DFT results

S7SeSn3Ti (Cm, no. 8), nanosheet, layer number N = 1 / hybrid DFT (HSE06) / computed Eg (direct): 1.330 eV
ordered ThSe0.5S2.5 (Pm, no. 6), nanosheet, 2-layer stack / r2SCAN+D3(BJ) / computed Eg (direct): 2.276 eV
AlVO4 (I-4m2), (100) surface, 7.4 Å film / hybrid DFT (HSE06) / computed Eg (direct): 2.864 eV
GeO4Ti (Cmmm, no. 65), (010) surface, d_slab = 13.0 Å / WC / computed Eg (direct): 1.313 eV